[HISS] AlCu2 in P-3m1, no. 164, (10-10) surface, 14.2 Å film (remark: doubtful: the cells may differ in a second way, such as a distortion that only some of them made, so their differences needn't come from the stated change): E_vac − EF = 4.29 eV
[TM] Cu6Ag in R-3, no. 148, (11-20) surface, 3.4 Å film: E_vac − EF = 4.65 eV